Calculated properties

formula  space group  case  functional  remark  result
TiO  P-6m2, hexagonal  -  r²SCAN  doubtful  DOS within ~0.2 eV of EF 0.023 states/eV per atom
Al3S2  R32  -  LDA  -  DOS within ~0.2 eV of EF 0.381 states/eV per atom; elastic stiffness coefficient c11 56.10 GPa; elastic stiffness coefficient c12 69.88 GPa; elastic stiffness coefficient c13 14.23 GPa; elastic stiffness coefficient c33 91.93 GPa; elastic stiffness coefficient c44 -3.40 GPa
anti-CdI2-type Ag2O  -  using the Ag2F cell parameters  rSCAN  -  DOS within ~0.2 eV of EF 0.828 states/eV per atom; ⟨vF⟩ 2.415 10⁵ m/s
C15 LaRh2  Fd-3m  -  r²SCAN  doubtful  DOS within ~0.2 eV of EF 0.458 states/eV per atom
YGa6  Pm-3m, cubic  -  r²SCAN  doubtful  DOS within ~0.2 eV of EF 0.569 states/eV per atom
rock-salt LaTe  Fm-3m  -  PBEsol  -  DOS within ~0.2 eV of EF 0.694 states/eV per atom; ⟨vF⟩ 6.363 10⁵ m/s; polarization-averaged intraband plasma energy 4.968 eV; direction-averaged resistivity scaling figure of merit (ρ0λ) 13.68 10⁻¹⁶ Ω m²
K  Im-3m  -  LDA  -  DOS within ~0.2 eV of EF 0.714 states/eV per atom; ⟨vF⟩ 8.229 10⁵ m/s
AlAg  P4/nmm, tetragonal  -  revPBE  -  DOS within ~0.2 eV of EF 0.381 states/eV per atom; ⟨vF⟩ 8.840 10⁵ m/s
HfWTiC3  P3m1, trigonal  using the HfWVC3 cell parameters  PBE  -  DOS within ~0.2 eV of EF 0.251 states/eV per atom
LaRu2  P6/mmm, hexagonal  -  PW91  -  DOS within ~0.2 eV of EF 1.165 states/eV per atom; ⟨vF⟩ 3.182 10⁵ m/s
Pd2Ag3  P-3m1  -  PBEsol  doubtful  DOS within ~0.2 eV of EF 0.372 states/eV per atom
Li3In2  R-3m, rhombohedral  +4.5% shear, axes [1-100] and [0001]  PBE  -  DOS within ~0.2 eV of EF 0.217 states/eV per atom; E(ε) − E(0) 2.297 meV/atom; shear stress 0.909 GPa; polarization-averaged intraband plasma energy 5.383 eV; direction-averaged resistivity scaling figure of merit (ρ0λ) 16.93 10⁻¹⁶ Ω m²
WVN2  P-6m2, hexagonal  -  PBE  -  DOS within ~0.2 eV of EF 0.477 states/eV per atom; ⟨vF⟩ 4.453 10⁵ m/s
fluorite-type PtAl2  -  -  AM05  -  DOS within ~0.2 eV of EF 0.390 states/eV per atom; ⟨vF⟩ 9.995 10⁵ m/s
NbAl3  I4/mmm  on the lattice of CuAl3  PW91+SOC  doubtful  DOS within ~0.2 eV of EF 0.134 states/eV per atom
AlCu3  Pmmm, orthorhombic  -  r²SCAN  -  DOS within ~0.2 eV of EF 0.273 states/eV per atom; ⟨vF⟩ 10.51 10⁵ m/s; polarization-averaged intraband plasma energy 8.633 eV; direction-averaged resistivity scaling figure of merit (ρ0λ) 7.487 10⁻¹⁶ Ω m²
AgLi  I4_1/amd, tetragonal  using the AgAl cell parameters  LDA  -  DOS within ~0.2 eV of EF 0.322 states/eV per atom; ⟨vF⟩ 8.818 10⁵ m/s
ZrTiGe2  R-3m, rhombohedral  -  PBEsol  -  DOS within ~0.2 eV of EF 0.267 states/eV per atom; ⟨vF⟩ 4.008 10⁵ m/s; polarization-averaged intraband plasma energy 2.278 eV; intraband plasma energy for polarisation parallel to the basal plane 2.090 eV; Drude plasma frequency for light polarized along c 2.614 eV; direction-averaged resistivity scaling figure of merit (ρ0λ) 38.99 10⁻¹⁶ Ω m²
WSi3C4  P3m1  -  PW91  -  DOS within ~0.2 eV of EF 0.221 states/eV per atom
HfPd2Al  Fm-3m  on the lattice of HfCu2Al  WC  -  DOS within ~0.2 eV of EF 0.555 states/eV per atom; ⟨vF⟩ 4.627 10⁵ m/s
beta-Sn  -  (001)-plane biaxial strain: +4.5%  LDA  -  DOS within ~0.2 eV of EF 0.527 states/eV per atom; ⟨vF⟩ 12.39 10⁵ m/s
NiAs-type LaI  -  -  LDA  -  DOS within ~0.2 eV of EF 0.552 states/eV per atom; ⟨vF⟩ 3.956 10⁵ m/s
LaAuGe  P6_3mc, hexagonal  (0001)-plane biaxial strain: +0.75%  PBE  doubtful  DOS within ~0.2 eV of EF 0.117 states/eV per atom
AlB2-type YB2  -  (10-10)-plane biaxial strain: -1.5%  r²SCAN  -  DOS within ~0.2 eV of EF 0.278 states/eV per atom; ⟨vF⟩ 6.524 10⁵ m/s; E(ε) − E(0) 7.337 meV/atom; average in-plane stress (σxx + σyy)/2 (tensile > 0) -6.632 GPa